α-cristobalite SiO2(101) with a single-silanol surface concentration of 4.9 × 10¹⁴ cm⁻², reaction O-H* + GeH4 → O-GeH3* + H2 (first ligand exchange), slab area 1.63 nm² per cell / transition-state theory on HSE06-D3(BJ)//r²SCAN+rVV10 (remark: r2SCAN+rVV10 missed its lab check on barriers) / log10 k for the surface reaction of the adsorbed reactant (k in s⁻¹, 300 °C) -5.2 / log10 k for the surface reaction of the adsorbed reactant (k in s⁻¹, 400 °C) -2.7